{"compound": "transition state in the aqueous oxidation of the Si-B bond of Si(OH)3-BH3⁻ (a cluster model of boron-doped silicon) by HO2⁻", "system": "3 further explicit waters, etchant at 1 mol/L, one-step oxidation; at this point: Si-O forms, B-O forms, Si-B breaks, O-O breaks and H transfer", "method": "ωB97M-V/SMD//B3LYP-D4", "remark": "continuum solvation is poor at so high a charge", "Si-B Wiberg bond order (bond to the leaving group)": 0.75, "intrinsic atomic orbital charge on the central Si [e]": 1.62, "intrinsic atomic orbital charge on the leaving B [e]": -0.79, "Si-O Wiberg bond order (forming bond)": 0.52}